First-principles data

the gas-phase dissociation AlPhCl → AlPh + Cl was studied in r2SCAN-D4//ωB97X-D3(BJ) (remark: not checked against measurements), where its bond dissociation energy at 0 K equals 3.94 eV.
Within rev-vdW-DF2 on r2SCAN+rVV10 geometries, the reaction Si-C + CH3OH → Si-OCH3 + H-C of one molecule with one Si-C bond in amorphous SiCN:H with a hydrogen content of 39 at.% (simulation cell Si36N22C28H54) (one bond selected for low ETS, r = 1.92 Å, θ(Si–C–X) = 93°/102°/146°, nearest neighbors of attacked Si: 2 N and 2 C, of leaving C: 1 H and 3 Si) (remark: barely checked against measurements; the glass is a bond-switching model; probably about 0.2 eV too low, to judge by coupled cluster on molecules) is found to have a transition-state energy (relative to the free gas and the empty glass) of 0.42 eV and an activation barrier (from the molecule's lowest state beside the bond) of 1.00 eV.
Within r2SCAN meta-GGA, a Fe atom occupying an Al lattice site in CsCl-type NiAl (remark: not checked against measurements) is found to have a relaxation volume of -0.5 Å³, a local moment on the solute of 3.0 μB, a change in the total moment from the defect of 4.2 μB, a slope of the formation energy with tensile biaxial strain in the (001) plane of 4 meV/% and a slope of the formation energy with tensile strain under uniaxial stress along [100] of 1 meV/%.
the gas-phase ion-pair dissociation e⁻ + SeO2 → SeO⁺ + O⁻ + e⁻ was studied in B2GP-PLYP-D3(BJ)//ωB97X-D3(BJ) (remark: not checked against measurements), where its thermochemical threshold energy at 0 K equals 12.59 eV.